Simulation summary

Ba2TaP3 (Cmcm) by DFT-r2SCAN -> density ρ 5.56 g/cm3, energy above the lowest-energy combination of other phases 15 meV/atom, atomization energy per atom 4.85 eV/atom
ScZr5ZnSb (C2) by r²SCAN+rVV10 (remark: the magnetic order is undecided) -> magnetic moment 0.15 μ_B/atom
ordered Rb0.5Na0.5AlSi (Pmma), (001)-oriented surface by DFT-r2SCAN -> work function 1.40 eV
Li5Al3Se6Br2 (I-43m) by DFT-HSE06 -> theoretical band gap 4.40 eV
ScFe3Si2 (P6/mmm), (11-20)-oriented surface by DFT-r2SCAN -> E_surf 2.21 J m-2
LaGaAs2 (Pnma) by DFT-HSE06 -> theoretical lowest direct bandgap 0.67 eV, theoretical E_gap with SO coupling 0.51 eV, density ρ 5.98 g/cm3, energy above the lowest-energy combination of other phases 166 meV/atom
K4YSb3Te8 (R-3m) by DFT-HSE06 -> theoretical lowest direct bandgap 1.46 eV, theoretical E_gap with SO coupling 1.05 eV
Y3CuSiS7 (P6_3), (10-10)-oriented surface by DFT-r2SCAN -> E_surf 0.67 J m-2